Computed values

compound & space group & case & theory & remark & result & observed \\
\hline
ZrMn2Pd9 & P4/mmm & neutral Mn vacancy, 24-atom cell & r²SCAN & - & density of states within about 0.4 eV of the Fermi level 0.744 states/eV per atom; spin polarisation near the Fermi level -8.69 %; net spin moment of the cell 14.03 μB; largest spin moment on one atom 4.123 μB & - \\
Sc4Ge2Sb & I-42d & Si substituting for Ge, 1 in 8 & LDA & - & density of states within about 0.4 eV of the Fermi level 0.757 states/eV per atom & - \\
monoclinic zirconium dioxide & C2/m & (010) surface, film thickness 16.3 Å & GGA-PBEsol & - & calculated band gap 3.7 eV & ZrO2 (phase not stated): band gap = 5.8 eV (gate oxide) \\
tetragonal TiPdNiAu & I$\bar{4}$m2 & (100) surface, film thickness 5.8 Å & MS-B86bl & - & calculated band gap 0.0 eV & - \\
cubic ZrNiCuAl & F$\bar{4}$3m & (110) surface, film thickness 8.6 Å & r²SCAN & - & work function 4.0 eV & - \\
rhombohedral Ta$_{6}$Nb & R$\bar{3}$ & - & SCAN+rVV10 & - & density of states within about 0.2 eV of the Fermi level 1.357 states/eV per atom & - \\
rutile-type palladium(II) fluoride & - & (001) surface, film thickness 6.9 Å & WC & - & density of states within about 0.2 eV of the Fermi level 0.879 states/eV per atom & - \\
tetragonal Nb$_{5}$Mo$_{4}$Fe & P4/mmm & - & r²SCAN & - & net moment 0.1 μB/atom & - \\
trigonal Co$_{3}$Ni$_{3}$Cu$_{4}$ & P3m1 & Ir$_\text{Co}$ (next to 9 Co and 3 Cu), 16.7% Ir doping & OFR2 & - & density of states within about 0.4 eV of the Fermi level 0.861 states/eV per atom; spin polarisation near the Fermi level -42.29 %; net spin moment of the cell 11.86 μB; largest spin moment on one atom 1.814 μB & - \\
Sr4BiTe2Br & I4/mmm & (100) surface, 9.9 Å film & HISS+SOC & - & calculated band gap 1.4 eV & - \\
monoclinic Pd$_{4}$CuSn & C2/m & (010) surface, film thickness 4.3 Å & HSE & doubtful & density of states within about 0.2 eV of the Fermi level 0.384 states/eV per atom & - \\
tetragonal HfTa$_{2}$Mn$_{3}$ & P4/mmm & (110) surface, film thickness 8.6 Å & GGA-PBEsol & - & net moment 0.4 μB/atom & - \\
tetragonal YPt$_{5}$Al$_{2}$ & I4/mmm & (100) surface, film thickness 4.1 Å & r2SCAN+SOC & - & work function 4.4 eV & - \\
Sn2Ge3SSe4 & Cm & - & MACE-MPA-0 (machine-learned potential) & - & volume 25 Å³/atom & - \\
orthorhombic HfNiP & Pnma & (010) surface, film thickness 7.3 Å & r2SCAN+rVV10 & - & surface energy 2.5 J/m2 & - \\
YZrGe & P4/nmm & (100) surface, 4.1 Å film & r2SCAN+SOC & - & calculated band gap 0.0 eV & - \\
K2MgH4 & I4/mmm & (001) surface, 6.7 Å film & PBEsol+D3 & - & electron affinity 0.7 eV & - \\
tetragonal Na$_{3}$AuO$_{2}$ & P4$_{2}$/mnm & (100) surface, film thickness 4.8 Å & r²SCAN & - & electron affinity 1.5 eV & - \\
W3RhB3 & Cmcm & S substituting for B (next to 2 B), 1 in 18 & r²SCAN & - & substitution energy 4.1 eV & - \\
KCdCO3F & P-6c2 & neutral F vacancy, 42-atom cell & GGA-PBEsol & - & net spin moment of the cell 1 μB; largest spin moment on one atom 0.054 μB & - \\
trigonal Cd$_{8}$SSe$_{7}$ & P3m1 & - & r²SCAN & - & lattice constant a 4.318 Å; lattice constant c 28.16 Å & - \\
tetragonal Mg$_{12}$PdIn$_{3}$ & P4/mmm & - & PET-OMat-S (machine-learned potential) & - & energy of formation -0.1 eV/atom & - \\
tetragonal VW$_{7}$ & P4/mmm & H$_\text{i}$[0], supercell size: 32 atoms & r²SCAN & - & density of states within about 0.4 eV of the Fermi level 0.376 states/eV per atom & - \\
hexagonal LuCuSi & P6$_{3}$/mmc & Ca$_\text{Lu}$, 1 out of 8 & HSE & - & substitution energy 0.8 eV & - \\
monoclinic Y$_{4}$SnPTe$_{2}$ & P2/m & Se$_\text{Te}$ (site 1 of 2), 1 out of 8 & HSE & - & density of states within about 0.4 eV of the Fermi level 0.253 states/eV per atom & - \\
trigonal Hf$_{6}$IrSb$_{2}$ & P31m & Pb$_\text{Sb}$, 1 out of 6 & HSE & - & substitution energy 1.5 eV & - \\
ditungsten carbide & - & (11-20) film, ~10 Å thick, outermost W replaced by Mo & HSE & - & density of states within about 0.2 eV of the Fermi level 0.436 states/eV per atom & - \\
orthorhombic NbW & Cmmm & (010) surface, film thickness 9.1 Å & r²SCAN & - & calculated band gap 0.0 eV & - \\
tetragonal Cs$_{2}$MoOBr$_{5}$ & I4mm & (100) surface, film thickness 15.0 Å & r²SCAN & - & electron affinity 4.6 eV & - \\
EuMg2Sb2 & P-3m1 & - & GGA-PBEsol & - & density of states within about 0.4 eV of the Fermi level 1.412 states/eV per atom; spin polarisation near the Fermi level 96.95 %; largest spin moment on one atom 6.829 μB & - \\
monoclinic Y$_{2}$Hf$_{2}$N$_{3}$ & C2/m & - & SevenNet-0 (machine-learned potential) & - & bulk modulus 164 GPa & - \\
KCuTe & - & (11-20) film, ≈11-Å-thick layer with the outermost K substituted by Na, indices in the ordered crystal's lattice basis & LDA & - & electron affinity 3.2 eV & - \\